BrCsF₂Tl (space group No. 44)
functional: HSE06@PBE
theoretical smallest direct gap: 3.559 eV

Ta3NbO10 (space group Amm2)
functional: PBEsol0
theoretical smallest direct gap: 4.801 eV

Li₂O₆TaV (space group No. 148), at the lattice parameters of Li₂TaAsO₆
functional: r2SCAN+rVV10
theoretical smallest direct gap: 1.752 eV

Ge₂Sc₂Se₅ (space group No. 164)
functional: GLLB-SC
theoretical smallest direct gap: 1.316 eV